When MgAl2S4 (P-42m) is calculated with HSE06, the min. optical phonon freq. at Γ (imag. as negative) is 137.2 1/cm.
We ran PBEsol on orthorhombic SrMnIrAs2 (F222) and found that its total magnetic moment per atom is 0.00 μ_B/atom.
We ran MN15-L on tetragonal SrMg2Sb2 (I4/mmm) and found that its median ħω of optical transitions is 3.210 eV.
We ran PET-OMAD-S (machine-learned potential) on rhombohedral Cd3MgSeTe3 (R3m) and found that its min. optical phonon freq. at Γ (imag. as negative) is 25.29 1/cm, its directionally averaged lattice thermal conductivity κ_L at room temperature is 3.819 W m⁻¹ K⁻¹, its lattice thermal conductivity perpendicular to the c axis at room temperature is 4.359 W m⁻¹ K⁻¹, its lattice contribution to the c-axis thermal conductivity at room temperature is 2.741 W m⁻¹ K⁻¹ and its average lattice thermal conductivity of the isotopically pure crystal at room temperature is 3.870 W m⁻¹ K⁻¹.
When tetragonal SrPdTe (I41md) is calculated with LDA (remark: doubtful: it includes the strain energy of another functional's geometry), the formation energy per atom is -1.10 eV/atom.
When SbF3 (Ama2) is calculated with HSE06+D3 (remark: without LO-TO splitting), the highest-frequency Γ mode without LO–TO splitting is 588 1/cm.
We ran rMS-RPBEl on tetragonal TaPtNi2 (I4/mmm) and found that its volume is 13.2 Å^3/atom.
When hexagonal niobium diselenide (P63/mmc) is calculated with PBEsol+DMFT, the maximum long-time d-shell magnetic moment in the paramagnetic phase is 0.182 Bohr magnetons, the largest instantaneous d-shell moment m_inst is 1.708 Bohr magnetons and the m*/m_band is 1.133.
We ran HSE06 on monoclinic Sr2ZnPbTe4 (P2/m) and found that its theoretical E_g is 1.11 eV.
When cubic Ca4Pt (Pm-3m) (in the unit cell of Ca4Ni) is calculated with r2SCAN, the DOS within ~0.2 eV of E_F is 0.627 states/eV per atom.
We ran r2SCAN on trigonal InAl5AsSb5 (P3m1) (at 3 GPa) and found that its volume is 27.9 Å^3/atom.
We ran PBEsol on monoclinic MgBiS2I (C2/m) and found that its bulk elastic modulus is 43 GPa.
We ran PET-OMat-S+D3(BJ) (machine-learned potential) on orthorhombic BiSbSe3 (Pmn21) and found that its VRH shear modulus G is 15.74 GPa, its Young's modulus E in the Hill approximation is 40.71 GPa, its highest Γ-point phonon frequency of the simulation cell is 200.7 1/cm, its formation energy referenced to the Pnma phases of Sb2Se3 and Bi2Se3 is 5.596 meV atom⁻¹ and its Hill-averaged Poisson ratio is 0.293.
We ran r2SCAN on SrNi2Si2N (I4/mmm) (+1% uniaxial strain along [100]) and found that its unit-cell parameter c is 11.78 angstrom, its calculated density is 5.249 g/cm3, its average distance from each atom to its closest neighbor is 2.073 angstrom, its shortest N nearest-neighbour distance is 1.727 angstrom, its maximum first-shell N–neighbour separation r_max is 1.727 angstrom and its mean ε_trans is -0.283 %.
When Ba2Au2SnAs (P-6m2) is calculated with LDA, the DOS within ~0.2 eV of E_F is 0.530 states/eV per atom.
When orthorhombic SrCuZn2Sn (Imm2) is calculated with HSE06, the formation energy per atom is -0.27 eV/atom.
When trigonal SrZn2F6 (P-31m) (+1% [1-100] uniaxial strain) is calculated with r2SCAN, the mean ε_trans is -0.410 %.
We ran AM05 on RbLuTe2 (R-3m) and found that its direction-averaged hole mass m_h (harmonic mean) is 0.289 m_0.
When ZrCu2Ga (Fm-3m) (-2.25% uniaxial strain along [111]) is calculated with HSE06, the DOS within ~0.2 eV of E_F is 0.241 states/eV per atom, the average band velocity magnitude at E_F is 9.126 10⁵ m/s, the strain energy per atom is 4.471 meV atom⁻¹ and the uniaxial tensile stress (negative in compression) is -4.543 GPa.
When trigonal WTaNb2C2 (P3m1) is calculated with PBEsol, the formation energy per atom is -0.49 eV/atom.
We ran r2SCAN on monoclinic Ag2Al2SSe3 (C2) (+1.2% [100] uniaxial strain) (remark: without LO-TO splitting) and found that its highest-frequency Γ mode without LO–TO splitting is 415 1/cm.
When tetragonal NiAg3 (I4/mmm) is calculated with PBEsol, the phonon contribution to the basal-plane electrical resistivity at room temperature is 3.124 uOhm cm, the phonon-induced electrical resistivity in the c direction at room temperature is 2.604 uOhm cm, the λ is 0.086 and the average distance an electron travels between collisions at room temperature is 36.33 nm.
We ran PBEsol on trigonal Ir7Rh2 (P-31m) and found that its min. optical phonon freq. at Γ (imag. as negative) is 103.0 1/cm, its phonon contribution to the basal-plane electrical resistivity at room temperature is 6.274 uOhm cm, its phonon-induced electrical resistivity in the c direction at room temperature is 6.781 uOhm cm, its λ is 0.400 and its average distance an electron travels between collisions at room temperature is 7.618 nm.
When antifluorite lithia is calculated with PBEsol, the min. optical phonon freq. at Γ (imag. as negative) is 443.5 1/cm.